DFT results

crystal & space group & system & method & maximum host-atom displacement [Å] \\
\hline
Ga$_3$BN$_3$P & P3m1, #156 & neutral $\mathrm{H_{i}}$, 32-atom cell & r2SCAN meta-GGA & 0.479 \\